{"compound": "bare monoclinic HfO2(001)", "system": "N atom (in C3H10NSi; bonded to H and Si, and to 2 Hf of the surface) of reacted SiMe3(NHSiMe3) (split into C3H10NSi (on Hf) and C3H9Si (on O)), coverage 0.95 per nm²", "method": "PBEsol ΔSCF on r²SCAN+rVV10 geometries", "remark": "not checked against measurements; the surface is metastable, as it has a lower form; other products may be lower", "ΔBE(N 1s) relative to N bonded to H and 2 Si in gas-phase SiMe3(NHSiMe3) [eV]": -0.34}
{"compound": "dimerized Si(100) (2×1) fully covered by OH/H pairs, one per dimer, with the OH groups in line along one side of the row", "system": "N atom (in C6H19AlN3; bonded to 2 C and Al) of reacted Al(NMe2)3 (turned into C6H19AlN3 (with H from the slab, on O)), coverage 0.85 per nm²", "method": "HSE06 ΔSCF on r²SCAN+rVV10 geometries", "remark": "not checked against measurements; the surface is metastable, as it has a lower form; other products may be lower", "N 1s ΔBE vs. N bonded to 2 C and Al in the gas-phase TDMAA monomer [eV]": -0.90}
{"compound": "low-cristobalite SiO2 (101) facet carrying trimethylsilyloxy groups at 2.4/nm² and OH at 2.4/nm²", "system": "N atom (in a molecule with no bond to the surface; bonded to 2 C and Sn; accepting an H bond from O) of intact adsorbed Sn(NMe2)4, coverage 0.61 per nm²", "method": "PBEsol ΔSCF on r²SCAN+rVV10 geometries", "remark": "not checked against measurements; one of several forms of this termination; at best metastable, as a reacted form is lower", "N 1s BE shift vs. N bonded to 2 C and Sn in Sn(NMe2)4(g) [eV]": -0.10}